Computed values

According to PBEsol ΔSCF on r2SCAN+rVV10 geometries, a surface Si atom (bonded to 3 Ge, and to B of the adsorbate; level with the adsorbate-free surface's top heavy atom) beside the adsorbed product of the step Si-H* + BCl3 → Si-BCl2* + HCl on H:Si0.5Ge0.5(100)-(2×1) with both atoms of every dimer singly H-terminated (surface concentration Γ = 0.82 nm⁻²) (remark: its lab check passed, but had no case like this; one random arrangement of the alloy; the product may have lower forms) has an EB(Si 2p3/2) (adsorbate-free surface E_vac = 0, calibrated to one experimental line) of 104.04 eV and a Si 2p3/2 BE shift from the substrate signal of -0.04 eV. At the r2SCAN+rVV10 level, the reaction Si-C + HBr → Si-Br + H-C of one molecule with one Si-C bond in H-free a-SiO_xC_y with 9 at.% C (cell composition Si42C10O64) (one 1.97 Å bond chosen for a low-energy saddle point, first shell 2 O + 2 C around the attacked Si and 4 Si around the leaving C, whose remaining bonds make angles of 84°, 104° and 129° with that bond) (remark: barely checked against measurements; the glass is a bond-switching model; probably about 0.2 eV too low, to judge by coupled cluster on molecules) shows a TS energy (relative to the isolated molecule and bare glass) of 1.09 eV and an activation energy relative to the molecule's lowest-energy state next to the bond of 1.36 eV. At the BEEF-vdW on rescaled rev-vdW-DF2 geometries level, subsurface interstitial N under the Ni/Si-terminated NiSi(010) surface (axes b < a < c, the most weakly bound atom of an adsorbed layer of 10.4 N atoms/nm² (6 per cell), with the others left on the surface, most stable site up to 2.15 Å deep) (remark: the same calculation in rev-vdW-DF2 missed its lab check on pure metals; a host atom moved far off its site; metastable, as a structure with a displaced host atom lies lower) shows an energy with respect to surface-adsorbed N of 0.83 eV. According to transition-state theory on rev-vdW-DF2//r2SCAN+rVV10, the reaction O-GaEt2* + H2O → O-GaEt(OH)* + C2H6 (co-reactant's ligand exchange; following O-H* + GaEt3 → O-GaEt2* + C2H6; the grafted Ga is bonded to one O and one OH of the surface) on hydroxylated rutile SnO2(110), with 4.7 terminal OH and 4.7 bridging OH per nm² (1.29 nm² cell) (remark: r2SCAN+rVV10 missed its lab check on barriers; sensitive to the slab's thickness) has a log10(rate/s⁻¹) per free site from the gas at 1 Torr, 100 °C of -5.0, a log10(rate/s⁻¹) per free site from the gas at 1 Torr, 200 °C of -3.6, a log10(rate/s⁻¹) per free site from the gas at 1 Torr, 300 °C of -2.6, a log10(rate/s⁻¹) per free site from the gas at 1 Torr, 400 °C of -1.9, a base-10 logarithm of the rate constant (s⁻¹) at 100 °C, with the adsorbed state as the initial state of -3.2 and a base-10 logarithm of the rate constant (s⁻¹) at 200 °C, with the adsorbed state as the initial state of 0.1. According to r2SCAN with half a core hole, an O atom (neighbours In at 2.05 Å (which has 5 O), In at 2.06 Å (5 O), In at 2.28 Å (6 O)) in amorphous indium gallium zinc oxide with an atomic ratio of In:Ga:Zn = 3:1:1 (melt-quench model no. 5, without defects, 1 eV smearing, energy calibration from the experimental ZnO peak position) (remark: not checked against measurements; a learned potential made the glass) has a σ_peak (O K-edge absorption, 1st of 3 peaks) of 1.07 Mb, an O K-edge XAS peak cross-section (peak 2 of 3) of 0.77 Mb and a photoabsorption cross-section σ at the 3rd of 3 O K-edge peaks of 0.61 Mb. According to TASK on r2SCAN geometries, ZnTe (space group F-43m) doped with Sb to 1.1×10²¹ cm⁻³ (6.25% substitution of Te) (periodically repeated neutral impurity, at the pure host's r2SCAN+rVV10 lattice constants, SOC not included) (remark: not checked against measurements) has a doping-induced shift of the lowest sublevel of the split valence band edge of -0.576 eV, a spectral weight (SW) of the lowest of the levels split from the top of the valence band of 13 %, a doping-induced shift of the second-lowest sublevel of the split valence band edge of 0.269 eV and a share of the valence-band-edge spectral weight in the second-lowest split level of 86 %. According to rev-vdW-DF2, an ordered monolayer of the phosphonic acid C10H6F17O3P (R-PO(OH)2 → RPO3H* + H*, R = 1H,1H,2H,2H-perfluorodecyl, H* on a surface anion) on pristine α-Al2O3(1-102) (packing density 2.74 molecules/nm², 2 per supercell) (remark: this kind of calculation missed its lab check; such tilts were far too large; protons moved, so the layer isn't quite the equation's product) has a mean chain tilt from the substrate normal of 45.5 degrees. According to transition-state theory with Eckart tunneling on PBE0-D3(BJ)//ωB97X-D3(BJ), the vapor-phase oxidative addition (OA) step NiCl2 + N2H4 → Ni(NH2)2Cl2 (remark: the same calculation in ωB97M-V missed its lab check on rates; spin-contaminated; needs a change of spin, so may be far slower; may be far slower at low pressure; the pair may be trapped as a complex) has a log10(k∞/cm³ molecule⁻¹ s⁻¹) at 100 °C on the triplet surface of -24.9, a log10(k∞/cm³ molecule⁻¹ s⁻¹) at 200 °C on the triplet surface of -22.2, a log10(k∞/cm³ molecule⁻¹ s⁻¹) at 300 °C on the triplet surface of -20.4 and a log10(k∞/cm³ molecule⁻¹ s⁻¹) at 400 °C on the triplet surface of -19.1. According to r2SCAN+rVV10, an Al atom (bonded to C and 2 Cl, and to 3 Cu of the surface) of intact adsorbed AlMeCl2 on bare Cu(111) surface (surface concentration Γ = 1.14 nm⁻²) has a bonded Al–C distance of 1.95 Å, a bonded Al–Cl distance of 2.23 Å, a min. Al-Cu bond length (to surface) of 2.48 Å, a length of the longest bond from aluminum to surface copper of 2.71 Å and a vertical distance above the highest heavy atom of the adsorbate-free surface of 2.2 Å. At the r2SCAN+rVV10 level, the reaction WF6 → WF5* + F* (dissociative adsorption) on bare Ti(0001) surface (lateral cell area of 1.19 nm²) (remark: this method missed its lab check on barriers; a lower path may exist; no saddle was found; r2SCAN+rVV10's magnetism here may be an artefact; the barrier from the intact adsorbed state is unknown) shows an activation energy from the start of the reaction path of 0.00 eV. According to hybrid DFT (HSE06), an O vacancy with 2 La in place of 2 Hf beside it near the interface of amorphous HfO2 on amorphous SiO2 (1.2 Å into the amorphous HfO2 from interface 1) (remark: one site in one model; this method missed its lab check) has an isotropic HFCC (139La) of the atom with the largest spin population, charge state -1 of 311.9 MHz. At the harmonic transition-state theory on RPBE//rev-vdW-DF2 level, the surface reaction CH3CH2OH_ads → CH3CHOH_ads + H_ads on Ir(111) with 7.8 × 10¹⁴ cm⁻² of preadsorbed CO (lateral cell area: 1.03 nm²) (remark: the layer rearranges into a higher form than its reference, and a lower one may exist; the reactant is unbound in this method, so this means little) shows a 200 °C forward rate constant, log10(k/s⁻¹) of -1.4, a 300 °C forward rate constant, log10(k/s⁻¹) of 1.0 and a 400 °C forward rate constant, log10(k/s⁻¹) of 2.7.